{"compound": "Sr4AgN", "space_group": "P21/c", "method": "DFT (r2SCAN)", "strontium 4d density of states at the Fermi energy per eV per strontium atom": 0.47, "silver 4d density of states at the Fermi energy per eV per silver atom": 0.012, "nitrogen 2p density of states at the Fermi energy per eV per nitrogen atom": 0.16}
{"compound": "Ba2Mg2GeSi", "space_group": "P4mm", "method": "DFT (r2SCAN)", "barium 5d density of states at the Fermi energy per eV per barium atom": 0.078, "germanium 4s density of states at the Fermi energy per eV per germanium atom": 0.001, "germanium 4p density of states at the Fermi energy per eV per germanium atom": 0.15, "silicon 3p density of states at the Fermi energy per eV per silicon atom": 0.14}
{"compound": "MgHf4Zr5", "space_group": "P4/mmm", "method": "DFT (r2SCAN)", "hafnium 5d density of states at the Fermi energy per eV per hafnium atom": 0.89, "zirconium 4d density of states at the Fermi energy per eV per zirconium atom": 1.15}
{"compound": "Sc2CuAu3", "space_group": "P4mm", "method": "DFT (r2SCAN)", "scandium 3d density of states at the Fermi energy per eV per scandium atom": 0.46, "copper 3d density of states at the Fermi energy per eV per copper atom": 0.027, "gold 5d density of states at the Fermi energy per eV per gold atom": 0.030}
{"compound": "Sr2Ag4Sn3Bi", "space_group": "P-4m2", "method": "DFT (r2SCAN)", "strontium 4d density of states at the Fermi energy per eV per strontium atom": 0.36, "silver 4d density of states at the Fermi energy per eV per silver atom": 0.079, "tin 5s density of states at the Fermi energy per eV per tin atom": 0.052, "tin 5p density of states at the Fermi energy per eV per tin atom": 0.64, "bismuth 6s density of states at the Fermi energy per eV per bismuth atom": 0.042, "bismuth 6p density of states at the Fermi energy per eV per bismuth atom": 0.46}
{"compound": "PtVTe4", "space_group": "P2/m", "method": "r²SCAN+rVV10", "platinum 5d density of states at the Fermi energy per eV per platinum atom": 0.13, "vanadium 3d density of states at the Fermi energy per eV per vanadium atom": 0.58, "tellurium 5s density of states at the Fermi energy per eV per tellurium atom": 0.010, "tellurium 5p density of states at the Fermi energy per eV per tellurium atom": 0.38}
{"compound": "TiNi9Ga2", "space_group": "P4/mmm", "method": "DFT (r2SCAN)", "titanium 3d density of states at the Fermi energy per eV per titanium atom": 0.23, "nickel 3d density of states at the Fermi energy per eV per nickel atom": 0.74, "gallium 4s density of states at the Fermi energy per eV per gallium atom": 0.028, "gallium 4p density of states at the Fermi energy per eV per gallium atom": 0.096}
{"compound": "FeCo4Al", "space_group": "C2/m", "method": "DFT (r2SCAN)", "iron 3d density of states at the Fermi energy per eV per iron atom": 0.25, "cobalt 3d density of states at the Fermi energy per eV per cobalt atom": 0.87, "aluminum 3p density of states at the Fermi energy per eV per aluminum atom": 0.22}
{"compound": "BaPdAg2Ga4", "space_group": "R-3m", "method": "DFT (r2SCAN)", "barium 5d density of states at the Fermi energy per eV per barium atom": 0.61, "palladium 4d density of states at the Fermi energy per eV per palladium atom": 0.24, "silver 4d density of states at the Fermi energy per eV per silver atom": 0.077, "gallium 4s density of states at the Fermi energy per eV per gallium atom": 0.065, "gallium 4p density of states at the Fermi energy per eV per gallium atom": 0.44}
{"compound": "Sc5BiSb4", "space_group": "Immm", "method": "r²SCAN+rVV10", "scandium 3d density of states at the Fermi energy per eV per scandium atom": 0.20, "bismuth 6s density of states at the Fermi energy per eV per bismuth atom": 0.001, "bismuth 6p density of states at the Fermi energy per eV per bismuth atom": 0.096, "antimony 5s density of states at the Fermi energy per eV per antimony atom": 0.001, "antimony 5p density of states at the Fermi energy per eV per antimony atom": 0.077}
{"compound": "ScMnRu2", "space_group": "P4/mmm", "method": "DFT (r2SCAN)", "scandium 3d density of states at the Fermi energy per eV per scandium atom": 0.32, "manganese 3d density of states at the Fermi energy per eV per manganese atom": 0.50, "ruthenium 4d density of states at the Fermi energy per eV per ruthenium atom": 0.68}
{"compound": "Ba2AgIn3Ge4", "space_group": "P-4m2", "method": "DFT (r2SCAN)", "barium 5d density of states at the Fermi energy per eV per barium atom": 0.22, "silver 4d density of states at the Fermi energy per eV per silver atom": 0.050, "indium 5s density of states at the Fermi energy per eV per indium atom": 0.11, "indium 5p density of states at the Fermi energy per eV per indium atom": 0.19, "germanium 4s density of states at the Fermi energy per eV per germanium atom": 0.066, "germanium 4p density of states at the Fermi energy per eV per germanium atom": 0.37}